DFT results

We ran PBE on Nb3TaO8 (space group C222) (at 4 GPa) (remark: doubtful: the average over energy may be far from the value at the Fermi level itself, and can even change the other way) and found that its density of states within about 0.4 eV of the Fermi energy is 0.199 states/eV per atom.